Calculated properties

We ran HISS on trigonal S₅Se₅Ti₄Zr in No. 156 (at the lattice parameters of Hf₄ZrS₅Se₅) and found that its calculated bandgap is 0.75 eV.

We ran HSE06+D3(BJ) on monoclinic Br₂H₃IS₃Th₃ in No. 8 and found that its calculated bandgap is 4.09 eV.

We ran HISS on tetragonal CNTi₂ in No. 141 and found that its calculated bandgap is 0.00 eV.

We ran HSE on orthorhombic Mo₂NbRu in No. 40 and found that its calculated bandgap is 0.00 eV.

We ran HSEsol+SOC on hexagonal molybdenum monoarsenide (MoAs) in No. 187 and found that its calculated bandgap is 0.00 eV.

When tetragonal Cd₃Hg₂Se₅ in No. 119 is calculated with HSE12, the calculated bandgap is 0.99 eV.

We ran HISS on tetragonal Mg₅O₂Te₃ in No. 119 and found that its calculated bandgap is 2.56 eV.

When rhombohedral CdNSY in No. 166 (at the lattice parameters of YZnNS) is calculated with r²SCAN, the calculated bandgap is 0.73 eV.

We ran DFT-LDA on Rb2Ga2SiGe in P-6m2 (+1% biaxial strain in the (0001) plane) (remark: doubtful: the gap is so narrow that the bands may be crossed or inverted) and found that its calculated bandgap is 0.11 eV.

When Te in R-3 (at 1.5 GPa) is calculated with HSE, the calculated bandgap is 0.98 eV. Experimentally, Te (trigonal) at ambient pressure has a band gap of 0.33 eV (300 K, direct).

When trigonal As₂HfNi₂ in No. 164 is calculated with r²SCAN, the calculated bandgap is 0.00 eV.

We ran r2SCAN+SOC on tetragonal C₃VZr₂ in No. 123 (at the lattice parameters of Ta₂VC₃) and found that its calculated bandgap is 0.00 eV.